| crystal | symmetry | functional | result |
|---|---|---|---|
| NdRhSi2 | Cmcm, #63 | r2SCAN | minimum Rh–Si interatomic distance 2.35 angstrom; minimum Nd–Si interatomic distance 3.18 angstrom |
| NaClO4 | Pnma | r2SCAN | minimum Cl–O interatomic distance 1.44 angstrom; minimum Na–O interatomic distance 2.44 angstrom |
| Sr2BiGeS5 | Cmc21, #36 | r2SCAN+rVV10 | minimum Ge–S interatomic distance 2.25 angstrom; minimum Bi–S interatomic distance 2.58 angstrom; minimum Sr–S interatomic distance 3.04 angstrom |
| Sr8Bi3AsI4 | R-3m | r2SCAN+rVV10 | minimum Sr–As interatomic distance 3.14 angstrom; minimum Sr–Bi interatomic distance 3.25 angstrom; minimum Sr–I interatomic distance 3.54 angstrom |